Co16Si15P (#225) by r2SCAN → enthalpy of formation -0.29 eV atom⁻¹
HfCoGe (#62), double counting: fixed, kelvin: 600 by r2SCAN+DMFT at 600 K with a fixed double counting → relative DMFT spectral weight of the magnetic ions at the poorer gap edge (taken as 0 for no gap or a gap set by a wide band) 0.00 %
Ag2HgSiTeS3 (#8) by G0W0 with spin-orbit coupling → calculated energy band gap 1.20 eV
Ti6AuSb(111) (#200) by r2SCAN → E_surf 1.92 J m-2